Computed values

Compound & Space group & Case & Theory & Electron effective mass [mₑ] \\
\hline
GaB4N5 & R3m & under biaxial strain of +1% in the (10-10) plane & r²SCAN & 0.50 \\